Simulation summary

When ScInS2 (R-3m) is calculated with HSE06, the calculated minimum direct band gap is 2.185 eV and the direction-averaged hole mass m$_{h}$ (harmonic mean) is 0.287 m0.
We ran r²SCAN on ordered Mg$_{0.6}$Zn$_{0.3}$Cd$_{0.1}$ (Cm, no. 8) and found that its mean Zn–neighbor distance (10 nearest neighbors) is 2.861 angstrom and its mean Cd–neighbor distance (10 nearest neighbors) is 2.934 angstrom.
We ran PBEsol on KLi2P (R3m) and found that its electron band mass is 0.20 m0.
When KLiS (P-6m2) is calculated with WC, the V/N is 23 Å^3/atom.
When Hf$_{4}$Si$_{2}$CN (P$\bar{3}$m1, no. 164) is calculated with r²SCAN, the ρ(300 K) is 23 μΩ cm.
We ran r²SCAN on ZnAu$_{2}$SiS$_{4}$ (Pmn2$_{1}$, no. 31) and found that its formation energy is -0.4 eV atom⁻¹.
We ran r²SCAN on Pd (uniaxially strained by +1.6% along [111], zero transverse strain) and found that its mean density of states in a window of roughly ±0.2 eV centred on E$_{F}$ is 2.172 states/eV per atom, its Fermi velocity averaged over the Fermi surface is 2.894 10⁵ m/s, its polarization-averaged intraband plasma energy is 7.244 eV, its ab-plane unscreened plasma frequency is 7.352 eV, its Drude plasma frequency for light polarized along c is 7.022 eV and its directionally averaged resistivity–mean free path product is 4.505 10⁻¹⁶ Ω m². In experiments on unstrained Pd (Fm-3m), the plasma energy is 5.5 eV, the plasma energy is 6.5 eV (crystalline, Drude fit) and the plasma energy is 6.5 eV (crystalline, Drude range up to 0.16 eV, damping 0.16 eV, optical).
We ran PBEsol on tantalum titanium indium boride (TaTi$_{2}$InB) (P4/mmm, no. 123) and found that its frequency of the lowest Γ-point optical mode (negative values denote imaginary frequencies) is 111.1 cm^-1.
When cadmium manganese phosphide (CdMnP) (P4/nmm, no. 129) is calculated with PBEsol+SOC, the total magnetic moment per atom is 1.1 μB per atom.
We ran optB88-vdW on delafossite PdCoO$_{2}$ (R$\bar{3}$m, no. 166) ((10$\bar{1}$0) in-plane biaxial strain of +0.8%) and found that its V/N is 11 Å^3/atom.
When Sr2SnGe2 (P2/m) is calculated with optB88-vdW, the mean density of states in a window of roughly ±0.4 eV centred on E$_{F}$ is 0.417 states/eV per atom.
We ran MACE-MPA-0 (machine-learned potential) on TaZnGaMg intermetallic (I$\bar{4}$m2, no. 119) and found that its elastic stiffness c44 is 70.69 GPa, its Poisson's ratio (Voigt–Reuss–Hill average) is 0.267, its longitudinal sound velocity v$_{l}$ (polycrystalline) is 4.757 km/s, its aggregate shear-wave velocity V$_{S}$ is 2.680 km/s and its θ$_{D}$ from the mean sound velocity is 347.9 K.
When NbMo$_{3}$ intermetallic (Immm, no. 71) (P = 8 GPa) is calculated with r²SCAN, the frequency of the lowest Γ-point optical mode (negative values denote imaginary frequencies) is 185.4 cm^-1.
We ran r²SCAN on CoPt$_{4}$Ni intermetallic (P4/mmm, no. 123) (uniaxially strained by +2.25% along [100], zero transverse strain) and found that its mean density of states in a window of roughly ±0.2 eV centred on E$_{F}$ is 0.800 states/eV per atom, its spin polarisation near the Fermi level is -54.04 %, its largest atomic spin magnetic moment is 2.256 μB, its ΔE vs. the undeformed cell is 9.047 meV atom⁻¹ and its axial stress under uniaxial loading (tensile positive) is 8.680 GPa.
We ran SevenNet-0 (machine-learned potential) on trirutile ZnTa$_{2}$O$_{6}$ and found that its bulk modulus B$_{0}$ is 182 GPa.
When AuNi$_{7}$ intermetallic (Fm$\bar{3}$m, no. 225) is calculated with PBEsol+DMFT, the largest screened d-shell local moment in the paramagnetic phase is 0.409 μB, the largest instantaneous d-shell magnetic moment is 1.044 μB and the quasiparticle mass enhancement is 2.548.
We ran MACE-MPA-0 (machine-learned potential) on MgMnNi4Au2N2 (I4/mmm) (-1% biaxial strain in the (100) plane) (remark: not the ground state; without LO-TO splitting) and found that its top zone-centre optical mode is 556 cm^-1.
We ran r²SCAN on Sr$_{3}$Zn$_{3}$BiAs$_{2}$H$_{3}$ (R3, no. 146) and found that its electron band mass is 0.13 m0.
We ran HSE06 on BaMgPH (P63mc) (-3% biaxial strain in the (0001) plane, other dimensions held) and found that its calculated minimum direct band gap is 2.245 eV, its ΔE vs. the undeformed cell is 16.72 meV atom⁻¹ and its mean in-plane stress (negative in compression) is -4.155 GPa.
When nickel sulfide (NiS$_{2}$) (Pa$\bar{3}$, no. 205) (same cell size and shape as AgS$_{2}$) is calculated with PBEsol, the mean density of states in a window of roughly ±0.4 eV centred on E$_{F}$ is 0.797 states/eV per atom, the spin polarisation near the Fermi level is -21.33 % and the largest atomic spin magnetic moment is 0.768 μB. In the lab, unstrained NiS2 (phase not stated) shows an ordered moment of 1.17 μB (for Ni, composite of two coexisting orderings, below weak-ferromagnetic Curie point, non-unique structure model, neutron diffraction).
When ordered IrBiTe$_{0.25}$Se$_{0.75}$ (R3, no. 146) is calculated with PET-OMAD-S (machine-learned potential) (remark: without LO-TO splitting), the top zone-centre optical mode is 214 cm^-1.
When lutetium aluminum oxide (LuAlO$_{3}$) (P2$_{1}$/m, no. 11) (same cell size and shape as ScAlO$_{3}$) is calculated with HSE06, the calculated minimum direct band gap is 6.662 eV.
We ran r²SCAN on Ga$_{2}$CS (P$\bar{4}$m2, no. 115) and found that its electron band mass is 0.27 m0.
We ran PBEsol on Al$_{6}$P$_{3}$AsSb$_{2}$ (P3m1, no. 156) and found that its polycrystalline shear modulus in the Voigt-Reuss-Hill approximation is 33.91 GPa, its modulus of elasticity (Hill average) is 87.43 GPa, its elastic stiffness c11 is 115.8 GPa, its elastic stiffness c12 is 49.76 GPa, its elastic stiffness c13 is 36.81 GPa and its elastic stiffness c33 is 144.2 GPa.
We ran PBEsol on Ba$_{2}$Y$_{2}$LiAg$_{3}$ intermetallic (I4mm, no. 107) (uniaxial strain ∥ [001]: -0.5%) (remark: without LO-TO splitting) and found that its top zone-centre optical mode is 297 cm^-1.
When DyNi2O6 (P-31m) is calculated with PBEsol, the formation energy is -1.5 eV atom⁻¹.
We ran PBEsol on Pb2Zn2STe2Se (Pm) and found that its electron band mass is 0.22 m0.
When MgRuGe$_{2}$O$_{6}$ (C2/m, no. 12) (same cell size and shape as MgRuPb$_{2}$O$_{6}$) is calculated with HSE03, the calculated bandgap energy is 0.0 eV.
When ordered Ga$_{0.8}$Al$_{0.2}$P$_{0.8}$As$_{0.2}$ (I$\bar{4}$m2, no. 119) is calculated with PBEsol, the formation energy is -0.4 eV atom⁻¹.
We ran r²SCAN on delta-YH$_{2}$ and found that its formation energy is -0.8 eV atom⁻¹. Measurements on it find a formation enthalpy of -54 kcal/mol (298.15 K).
When MnIn2 (P4/mmm) is calculated with LDA (remark: without LO-TO splitting), the top zone-centre optical mode is 257 cm^-1.
When ordered In$_{0.25}$Ga$_{0.75}$As (Pmm2, no. 25) is calculated with PBEsol (remark: doubtful: the gap is so narrow that the bands may be crossed or inverted), the calculated bandgap energy is 0.1 eV. Experimentally, In0.25Ga0.75As (alloy, F-43m) has a band gap of 1.18 eV (film, strained on GaAs, optical measurement).